P substituting for Si at the coincidence interface of tetragonal WSi2(110) with N-terminated TiN(111), substituting for Si on the interface plane, one solute atom per 0.71 nm², matched at 4:9 surface cells, rotated by 0.2°, TiN strained by 1.2% and 0.4%; DFT-r2SCAN (remark: not checked against measurements; an idealized interface, with no sites tried inside the TiN); ΔE_seg from a substitutional site in bulk WSi2 (negative = attractive) -0.43 eV
a-Ga2O3, Ga atom (neighbours O at 1.80, 1.82, 1.82 and 1.88 Å; nearest metal Ga at 2.89 Å; 2.51 Å from the defect) at interstitial H (charge +1; as a hydroxyl; nearest metals Ga at 2.5 Å, Ga at 2.5 Å, Ga at 2.8 Å, Ga at 2.9 Å and Ga at 3.2 Å); LAK on r2SCAN geometries (remark: such values missed their lab check; a learned potential made the glass; includes a lasting rearrangement of the glass); ⁷¹Ga QCC (C_Q) 20.7 MHz; quadrupolar asymmetry parameter η_Q 0.56
zinc blende AlN:As with As on 4.17% of anion sites, Al48N46As2 periodic cell, no epitaxial constraint, relaxed lattice; HSE06 on r2SCAN+rVV10 geometries (remark: this method missed its lab check); theoretical band gap E_g (counting any defect levels) 3.10 eV
fluorinated wurtzite-phase ZnO(10-10) in a rearranged configuration carrying F, with O atoms replaced at an areal density of 3.0 nm⁻², each by 2 F, reaction O(surface) + F2(g) → 2 F(surface) + 1/2 O2(g), surface unit cell of 1.34 nm²; HSE06//r2SCAN+rVV10 (remark: not checked against measurements; a rebuilt layer, which a real surface needn't reach); average ΔE of reaction over the coverage range from zero to the present coverage -3.94 eV
layered hexagonal (held flat) Al0.75Sc0.25N with Zn on 8.33% of the cation sites and Zr on 8.33% of the cation sites, stress-free, one quasi-random Al28Sc12Zr4Zn4N48 cell; r2SCAN+rVV10 (remark: not checked against measurements); cell parameter a 3.446 angstrom; c-axis lattice parameter 4.354 angstrom
Ba,Nb-codoped polar orthorhombic HfO2 (Pca2₁) with 6.25% Ba and 12.5% Nb on the cation sites, 0 GPa, one Hf26Nb4Ba2O64 quasirandom supercell, spatially uniform +P to −P switching, tetragonal pathway; r2SCAN+rVV10; average displacement of the anions with respect to the cations 0.591 angstrom; effective charge per anion over the polarization reversal path -1.92 e
clean (100)-oriented TiN surface, C atom (in C4H10AlO; bonded to 3 H and Al) of the adsorbed product of the step AlMe2(OiPr) → AlMe(OiPr)* + Me*, adsorbate coverage of 0.86 per nm²; RPBE ΔSCF on r2SCAN+rVV10 geometries (remark: not checked against measurements; the program warned about the relaxation's electronic state; the product may have lower forms; the hole is probably overscreened in this small cell); ΔBE (C 1s, adsorbate-free surface WF added) vs. C bonded to 3 H and Al in the gas-phase DMAI monomer, AlMe2(OiPr) -2.21 eV
OH/H-terminated Si0.5Ge0.5(100) (OH on Si and H on Ge of each dimer, alternating sides along the row), C atom (in C4F6; bonded to 2 F and C, and to Si of the surface) of reacted hexafluorobutadiene (inserted into a surface Ge-Si bond), adsorbate coverage of 0.82 per nm²; PBEsol ΔSCF on r2SCAN+rVV10 geometries (remark: its lab check passed, but had no case like this; one random arrangement of the alloy; other products may be lower); BE(C 1s) relative to E_vac of the surface prior to adsorption (single-line experimental calibration) 293.03 eV
β-Si3N4(0001) with 6.0 NH2/nm² and 6.0 NH/nm², band of the antisymmetric N-H stretch of NH2 bonded to Si (one mode per cell) at the reacting site after the step N-H* + HfI4 → N-HfI3* + HI, 1.5 nm² supercell; DFT-PBEsol (remark: not checked against measurements; the product may have lower forms; rough, from few k-points); IR intensity per cell summed over both in-plane directions 54 km/mol
HfO2/SiO2 dielectric stack on the (001) surface of Si0.75Ge0.25 constrained in plane to the Si lattice constant, Si atom (bonded to 3 Si at 2.30 to 2.33 Å; 2.6 Å from the defect's centre; 4.6 Å into the Si0.75Ge0.25 from the Si0.75Ge0.25/SiO2 interface at the channel's upper face) at C on Si's site with added H (charge -1; 3.0 Å into the Si0.75Ge0.25 from the Si0.75Ge0.25/SiO2 interface at the channel's upper face) in a stack; HSE06 ΔSCF (remark: atoms' shifts narrowly missed their lab check; one small model of the interface; the alloy is an ordered stand-in; the frozen core made Si's shifts 12% too large in test molecules); Si 2p CLS vs. the mean BE in the defect-free Si0.75Ge0.25 interior -1.46 eV
bare Cu(100), ordered monolayer of the alcohol C4H10O (R-OH → RO* + ½ H2, R = butyl), 3.94 molecules per nm², 1 per cell; r2SCAN+rVV10 on rev-vdW-DF2 geometries (remark: this kind of calculation missed its lab check; such changes were mostly too negative); ΔΦ -1.35 eV
a-InGaZnO (In:Ga:Zn = 2:1:3), O atom (neighbours Ga at 1.87 Å (which has 4 O), Zn at 1.96 Å (4 O), In at 2.12 Å (5 O), Zn at 2.20 Å (5 O); 2.83 Å from the defect) at an O vacancy holding one H (charge +1; as H on metal; the missing O was bonded to 2 In and 1 Ga; nearest metals In at 2.1 Å, In at 2.3 Å, Ga at 2.7 Å, Zn at 3.0 Å and Ga at 3.2 Å); LAK ΔSCF on r2SCAN geometries (remark: not checked against measurements; a learned potential made the glass; includes a lasting rearrangement of the glass; without the cell's charged background, about 0.2 eV higher per unit of positive charge); O 1s binding energy relative to the average for oxygen in the defect-free film 0.15 eV
unfunctionalized RuAl(110), ordered monolayer of the thiol C2H6S (R-SH → RS* + ½ H2, R = ethyl), packing density 3.19 molecules/nm², 2 per supercell; optB88-vdW on rev-vdW-DF2 geometries (remark: not checked against measurements; r2SCAN+rVV10's magnetism here may be an artefact; noisy by about 0.05 eV); Φ_bare 4.92 eV
monoclinic ZrO2 in P21/c, C on O's site next to Ge on Zr's site, charge -1, spin 1/2, on the O site with 4 Zr at a mean 2.21 Å, about C1 symmetry, nucleus: O with 3 Zr at 2.08 to 2.15 Å, 2.61 Å from the atom with the most spin; DFT-HSE06 (remark: this charge is never the stable one); ¹⁷O Fermi contact term -23.9 MHz; A_dip(¹⁷O) (A∥ = A_iso + 2A_dip) -11.1 MHz; quadrupolar coupling constant χ of oxygen-17 1.47 MHz; electric field gradient asymmetry parameter 0.61; site spin magnetisation (Voronoi-cell integration) 0.069 electrons; s contribution to the site's PAW-sphere spin magnetisation 0.003 electrons
SiH3SiH2SiH2* dissociation into SiH3SiH2* + SiH2* on the silicon-terminated (210) surface of HfSi (b < c < a setting); RPBE//rev-vdW-DF2 (remark: an adsorbate has partly split; the saddle has no imaginary mode on a rigid slab); reaction barrier measured from the adsorbed reactant 0.31 eV
interstitial Be in amorphous MoN, initially placed in the largest voids and relaxed, averaged over sites; PBEsol on r2SCAN geometries (remark: the same calculation in r2SCAN missed its lab check; a learned potential made the glass; an estimate, as the glass settled further at some sites; single hops understate the barrier to diffusion); solution energy at the saddle point of the lowest-barrier hop, relative to bulk Be 0.00 eV